Computed values

Formula, Symmetry, Theory, Result
Ir3Pd3GeSi2, "P-6, no. 174", DFT-PBEsol, lowest zone-center optical phonon frequency (negative if imaginary) 56.03 cm-1
In6Cd4O12Te, "I-43m, no. 217", SevenNet-0 (machine-learned potential), Voigt–Reuss–Hill shear modulus 15.01 GPa; polycrystalline Young's modulus (Hill) 42.01 GPa; C11 85.28 GPa; C12 61.95 GPa; C44 17.76 GPa; highest phonon frequency at q = 0 for the cell used in the calculation 581.9 cm-1